Simulation summary

Ti4C3N in R-3m, (11-20) face, t_film = 7.6 Å by PBEsol -> work function 3.91 eV